DFT results

We ran DFT-LDA on LaTaO4 (Pbca) and found that its direction-averaged hole mass mh (harmonic mean) is 1.507 m0.

When PbB₂Se₄ (I422) is calculated with TASK, the direction-averaged hole mass mh (harmonic mean) is 0.488 m0.

We ran GAM on MgVBr₆ (R3̄) and found that its average DOS within approximately ±0.2 eV of the Fermi level is 0.634 states/eV per atom, its spin polarisation of the electronic states near the Fermi level is 99.79 % and its maximum spin magnetic moment on a single atom is 1.581 Bohr magnetons.

When Au₂AsPS₈ (P4̄) is calculated with MACE-MPA-0 (machine-learned potential), the lowest ω_opt(Γ) (< 0 if imaginary) is 38.21 cm-1.